First-principles data

PBEsol predicts that Th in fcc Ir: grain-boundary diffusion, Σ9 (221)[1-10] symmetric tilt (remark: the same calculation in r2SCAN missed its lab check) has an energy of the substitutional Th above the most stable state of Th there of 0.98 eV and an energy of the pair of substitutional Th and a vacancy on Ir sites above the most stable state of Th there of 0.00 eV.